Calculated properties

According to revPBE+D3(BJ), a two-dimensional structure of In₂GaAlSe₆ has an effective mass of electrons of 0.32 mₑ.